- tetragonal TiPt6In (P4/mmm), neutral In vacancy defect, pure-element reservoirs, 32-atom supercell: r2SCAN defect formation enthalpy ΔHf 2.6 eV